an N atom with a dangling bond and two back bonds to Si near the boundary between nitridated SiO<sub>2</sub> and the (001) Si substrate (at a depth of 2.0 Å in amorphous SiO<sub>2</sub> from interface 2) was studied in TASK (remark: one site in one model; one charge is only metastable; the same calculation in HSE06 missed its lab check), where its 0/-1 CTL with respect to the VBM of Si equals -0.67 eV.